Simulation summary

We ran PBEsol+D3 on Al3PAs2 (space group #119) (+2% biaxial strain in (001), no Poisson relaxation) and found that its calculated E_g is 1.29 eV.
We ran PBEsol on Na2BaO2 (space group P-3m1) and found that its atomic volume is 16.7 Å³ per atom.
We ran r2SCAN on Rb2Pt3Te4 (space group #69) and found that its atomic volume is 32.6 Å³ per atom.
When LaRh2Zn2B (space group P4/mmm) is calculated with WC, the density of states N(E) averaged over approximately E_F ± 0.2 eV is 0.337 states/eV per atom.
We ran PBEsol on WRu4Al3 (space group #139) (-1.5% uniaxial strain parallel to [100]) and found that its atomic volume is 13.5 Å³ per atom.
We ran HSE06 on Cs2LaAgI6 (space group #164) and found that its E_f is -1.55 eV/atom.
When HfCoCuAl (space group #25) is calculated with PBEsol, the frequency of the lowest Γ-point optical mode (negative values denote imaginary frequencies) is 102.0 1/cm.
When InGa2Al3As4Sb2 (space group Cm) (+3% uniaxial strain along [100], other dimensions held) is calculated with PBEsol, the calculated E_g is 0.00 eV.
We ran HSE06 on Ti6W3Ni2Pd (space group #71) and found that its density of states N(E) averaged over approximately E_F ± 0.4 eV is 0.394 states/eV per atom and its mixing energy relative to Ti2WNi and Ti2WPd in the Fm-3m structure is 2.095 meV per atom.
We ran r2SCAN+rVV10 on ordered TiS1.5Se0.5 (space group #6) and found that its density of states N(E) averaged over approximately E_F ± 0.2 eV is 0.116 states/eV per atom.
We ran r2SCAN on SrAlF6 (space group #225) (+3.6% biaxial strain in (001), no Poisson relaxation) and found that its density of states N(E) averaged over approximately E_F ± 0.2 eV is 1.774 states/eV per atom, its E_strain is 18.17 meV per atom and its mean biaxial stress (tension positive) is 3.768 GPa.
When SrHgIn2Ge (space group #107) (-2.4% biaxial strain in (110), no Poisson relaxation) is calculated with PBEsol (remark: without LO-TO splitting), the highest optical phonon frequency at Γ is 211 1/cm.
We ran HSE06 on rhombohedral Al4C3 (+1% uniaxial strain parallel to [11-20]) and found that its calculated direct gap E_g,dir is 2.899 eV.
We ran r2SCAN on SiSe2F5 (space group #12) and found that its density of states N(E) averaged over approximately E_F ± 0.2 eV is 0.111 states/eV per atom.
When B5N2P2As (space group #119) (at 2.5 gigapascals) is calculated with PBEsol (remark: doubtful: the gap is so narrow that the bands may be crossed or inverted), the calculated E_g is 0.06 eV.
When FeNi7 (space group #225) is calculated with r2SCAN (remark: without LO-TO splitting), the highest optical phonon frequency at Γ is 308 1/cm.